First-principles data

amorphous indium gallium zinc oxide with an atomic ratio of In:Ga:Zn = 3:2:1, O atom (bonded to 3 In and 1 Ga; 3.45 Å from the defect) at an O vacancy (charge +2; the missing O was bonded to 1 In, 2 Ga and 1 Zn; nearest metals Zn at 2.4 Å, Ga at 2.5 Å, In at 2.8 Å, Ga at 2.9 Å and Ga at 3.5 Å) / r2SCAN meta-GGA (remark: such values missed their lab check; a learned potential made the glass) / quadrupole coupling C_Q of ¹⁷O: -3.78 MHz / field-gradient asymmetry η: 0.72
reaction Ir(MeCp)(chd)* → Ir(cyclo[C(CH2)CHCHCHCH])(chd)* + H* on Ir(100), chd: 1,3-cyclohexadiene / harmonic transition-state theory on rev-vdW-DF2 (remark: this method missed its lab check on barriers; an adsorbate's ring lies on the surface, and has nearly left its metal) / log10 of the forward rate constant in s⁻¹ (200 °C): 5.8 / log10 of the forward rate constant in s⁻¹ (300 °C): 7.0 / log10 of the forward rate constant in s⁻¹ (400 °C): 7.9 / log10 of the backward rate constant in s⁻¹ (300 °C, per site at unit coverages): -6.6
GaAs (gallium(III) arsenide) (F-43m), undissociated screw dislocation, Burgers vector 1/2⟨110⟩, line along ⟨110⟩, core structure: shuffle set, in the middle of a six-membered ring, dipole array with cores 20 Å apart / r2SCAN meta-GGA (remark: the same calculation in HSE06 missed its lab check) / highest filled level above the bulk valence band (with a bulk gap of 0.96 eV): 0.16 eV / lowest empty level above the bulk valence band (with a bulk gap of 0.96 eV): 0.69 eV
gaseous BiOCl, name: chlorooxobismuth / binary-encounter-Bethe (BEB) theory on G0W0 levels//ωB97X-D3(BJ) (remark: not checked against measurements) / electron energy at the peak of the ionization cross section: 68 eV
vitreous Zn2SiO4, reaction Zn-O + HF → Zn-F + H-O of one molecule with one Zn-O bond, representative Zn–O bond of 1.95 Å, attacked Zn 4-coordinated by O, leaving O bonded to 1 Si and 2 Zn at 109° and 135° to the bond, reactant complex with the molecule alongside / r²SCAN+rVV10 (remark: a learned potential made the glass) / distance from the attacked Zn to the leaving O: 1.95 Å / distance from the attacked Zn to the molecule's F: 4.12 Å / distance from the molecule's F to the transferred H: 1.03 Å / distance from the leaving O to the transferred H: 2.80 Å
cell of 16 ZnO formula units in the NaCl structure with 1 Be substituting for Zn, unstressed R3m structure, pseudo-cubic axes ordered a ≤ b ≤ c / DFT (PBEsol) (remark: the same calculation in r2SCAN+rVV10 missed its lab check) / soft-mode frequency along a: 168 cm-1 / soft-mode frequency along b: 168 cm-1 / soft-mode frequency along c: 168 cm-1
interstitial H near the Si(001)/SiO2 interface, 1.2 Å deep on the Si side of interface 1, 2 Si bonds for q = +1, 1 Si bonds for q = -1, EF = E_VBM(Si), μ from H2 molecules / HISS (remark: one site in one model; not checked against measurements) / formation energy (charge +1): 0.28 eV / formation energy (charge 0): 1.22 eV / formation energy (charge -1): 2.20 eV
S-covered Cu(100) at a coverage of 1.0 S atoms/nm², starting from the clean surface, reaction H2S(g) → S(surface) + H2(g), cell area 1.01 nm² / r²SCAN+rVV10 (remark: this method missed its lab check) / mean reaction energy (from zero up to this coverage): -2.05 eV
(0001)-oriented β-Si3N4 with 6.0 NH2 and 6.0 NH surface species per nm², band of the bend of CH bonded to two C (the 9th highest in wavenumber of 9 such; one mode per cell) at the reacting site after the step N-H* + SiPh(OMe)3 → N-SiPh(OMe)2* + MeOH, simulation cell of 1.5 nm² / DFT (PBEsol) (remark: not checked against measurements; the product may have lower forms) / infrared intensity (per cell, field normal to the surface): 25 km/mol
clean TiN(100) slab, Al atom (in AlCl2; bonded to 2 Cl, and to N and Ti of the surface) of the adsorbed product of the step AlCl3 → AlCl2* + Cl*, adsorbed at an areal density of 0.86/nm² / r²SCAN ΔSCF on r²SCAN+rVV10 geometries (remark: its lab check passed, but had no case like this; its calibration, in a metal, may not carry over; the product may have lower forms) / core-level Al 2p3/2 binding energy (from the Fermi level, calibrated to one measured line): 73.55 eV
the reaction CH3OH* → CH3O* + H* on Mo(321) precovered with 6.3 I per nm², 1.11 nm² cell / r²SCAN+rVV10//rev-vdW-DF2 (remark: the same calculation in rev-vdW-DF2 missed its lab check on clean surfaces' barriers; the layer rearranges into a higher form than its reference, and a lower one may exist; any barrier to entering the layer is left out) / energy of the transition state relative to the gas-phase reactant: -0.42 eV
reaction of SnHCl3 with H2 to form SnH2Cl2 and HCl in the gas phase / ωB97M-V//ωB97X-D3(BJ) / reaction enthalpy at 298 K: 64.6 kJ/mol / Gibbs energy of reaction at 100 °C and 1 bar: 54.5 kJ/mol / Gibbs energy of reaction at 200 °C and 1 bar: 51.9 kJ/mol / Gibbs energy of reaction at 300 °C and 1 bar: 49.4 kJ/mol / Gibbs energy of reaction at 400 °C and 1 bar: 47.1 kJ/mol
C54-TiSi2(111) surface step SiH3Cl(a) → SiH3(a) + Cl(a) (Si-terminated, 1.7 C6H6/nm² preadsorbed), A = 1.82 nm² / optB88-vdW//rev-vdW-DF2 (remark: the same calculation in rev-vdW-DF2 missed its lab check on clean surfaces' barriers; a pose with a barely broken bond is lower; an adsorbed state may be short-lived; only an estimate, as no saddle converged) / activation barrier from the adsorbed reactant: 0.21 eV
amorphous-phase Ga2O3, Ga atom (with a share of the trapped electrons; neighbours O at 1.87, 1.87 and 1.92 Å; nearest metal Ga at 2.33 Å; 2.49 Å from the defect) at interstitial H (charge -1; as a hydroxyl; nearest metals Ga at 2.5 Å, Ga at 2.5 Å, Ga at 2.8 Å, Ga at 2.9 Å and Ga at 3.1 Å) / HSE06 ΔSCF on r²SCAN geometries (remark: not checked against measurements; a learned potential made the glass; metals trap two of the electrons; without the cell's charged background, about 0.2 eV higher per unit of positive charge) / core-level Ga 2p binding-energy shift (relative to its element's mean in the defect-free film): -0.66 eV
vapor-phase conversion of NbBr5 and SiH2Cl2 into NbHBr4 and SiHBrCl2 by exchange of ligands / PBE0-D3(BJ)//ωB97X-D3(BJ) (remark: not checked against measurements) / activation enthalpy at 298 K (from separated reactants, singlet path): 49.4 kJ/mol
clean c-TaN(100) with a distorted structure, O atom (bonded to C and Si, and to Ta of the surface; O-C 1.44 Å, O-Si 1.70 Å, O-surface Ta 2.23 Å) of intact adsorbed Si(OEt)4, adsorbed at an areal density of 0.65/nm² / r²SCAN ΔSCF on r²SCAN+rVV10 geometries (remark: not checked against measurements; the thin slab distorts; the surface is metastable, as it has a lower form; the slab is probably too thin, so it may be 0.4 eV off; the hole is probably overscreened in this small cell) / core-level O 1s binding-energy shift (relative to O bonded to C and Si in gaseous Si(OEt)4, after adding the adsorbate-free surface's work function): -0.30 eV / final-state (screening) part of the O 1s shift (relative to O bonded to C and Si in gaseous Si(OEt)4, after adding the adsorbate-free surface's work function): -2.12 eV
gas-phase reaction Hf(CH3O)(MeCp)2(CH3) + cyclo[CH2SiH2CH2SiH2] → Hf(CH2SiH2CH2SiH2(cyclo[CHCHCHCHC(CH3)]))(CH3O)(MeCp)(CH3), second reactant: a molecular model of a carbosilane ring of two Si; surface modeled: a low-k organosilicate / ωB97X-D3(BJ) / Hf-C distance (broken bond, in the product): 4.39 Å / Hf-C Mayer bond order (broken bond, in the product): 0.00 / Hf-C distance (new bond in the product): 2.24 Å / Hf-C Mayer bond order (new bond in the product): 0.90 / Si-C distance (new bond in the product): 1.89 Å / Si-C Mayer bond order (new bond in the product): 0.92
diamond (carbon), sulfur–hydrogen complex (S_{C}–H_{i}), charge state 0, Cs symmetry / RPBE at r²SCAN's lattice / bond length H-S (at the defect): 1.290 Å
vitreous Si2N2O, reaction Si-N + CH3OH → Si-OCH3 + H-N of one molecule with one Si-N bond, for one representative 1.72 Å Si–N bond, attacked Si coordinated by 4 N, leaving N by 3 Si, at 118° and 128° to the breaking bond / PBE0-D3(BJ) on r²SCAN+rVV10 geometries (remark: a learned potential made the glass) / theoretical gap of the cell at Γ (before the molecule comes): 4.96 eV / theoretical gap of the cell at Γ (with the molecule beside it, before it reacts): 5.16 eV
HfSiO4 (hafnium orthosilicate) (I41/amd), interstitial palladium (Pd_{i}), Δμi = 0 for all elements, relative to the elemental phases / HSE06 hybrid DFT (remark: a lower state may be missing; a hybrid suits this metal reservoir poorly; not checked against measurements) / formation energy with Fermi level in mid gap: 5.35 eV / most stable charge with Fermi level in mid gap: 0.00 e / formation energy with Fermi level at valence band top (charge +4): -2.03 eV / formation energy with Fermi level at valence band top (charge +3): -1.61 eV / formation energy with Fermi level at valence band top (charge +2): -0.48 eV / formation energy with Fermi level at valence band top (charge +1): 1.80 eV
a shorted capacitor of tetragonal (P4mm) BaTiO3 (001) between Pt(001) electrodes, 17 cation planes thick, ending in TiO2, fcc Pt strained to fit the film, abrupt single-domain model, with Nb in place of all the outermost cations at its top interface, polarized toward the top interface, planes counted from the interface that the polarization points away from / r²SCAN+rVV10 (remark: not checked against measurements) / out-of-plane polar cation-anion offset in cation plane 7: 0.15 Å / out-of-plane polar cation-anion offset in cation plane 8: 0.14 Å / out-of-plane polar cation-anion offset in cation plane 9: 0.15 Å / out-of-plane polar cation-anion offset in cation plane 10: 0.14 Å / out-of-plane polar cation-anion offset in cation plane 11: 0.15 Å / out-of-plane polar cation-anion offset in cation plane 12: 0.14 Å
wurtzite gallium(III) nitride (P63mc), zinc–lithium complex (Zn_{Ga}–Li_{i}), charge 0, atom: Zn with 4 N at 1.93 to 2.11 Å and 1 Li at 2.24 Å, part of the defect / r²SCAN ΔSCF (remark: such values missed their lab check, which had only other elements) / core-level Zn 2p binding-energy shift (relative to Zn on Ga's site at charge -1): 0.80 eV / initial-state part of the Zn 2p shift (relative to Zn on Ga's site at charge -1): 0.86 eV / final-state (screening) part of the Zn 2p shift (relative to Zn on Ga's site at charge -1): -0.06 eV
C-type yttrium(III) oxide, aluminum–nitrogen complex (Al_{Y}–N_{O}), charge +2, spin 1/2, on the Y site with 6 O at a mean 2.28 Å, about C1 symmetry, nucleus: O with 3 Y at 2.18 to 2.20 Å, 2.99 Å from the atom with the most spin / DD-PBE0 on HSE06 geometries / isotropic ¹⁷O hyperfine coupling a: -6.53 MHz / axial ¹⁷O hyperfine coupling b (A∥ = a + 2b): -3.43 MHz / quadrupole coupling eQVzz/h of ¹⁷O: 0.95 MHz / net spin on the atom (in its Voronoi cell): 0.020 electrons
gallium-doped Hf0.75Zr0.25O2 in the polar Pca2_1 phase, Ga on 12.5% of cation sites with compensating V_O on 3.12% of O sites, zero pressure, one Hf21Zr7Ga4O62 SQS / DFT (PBEsol) (remark: not checked against measurements) / Hill bulk modulus: 186 GPa / Hill shear modulus: 82 GPa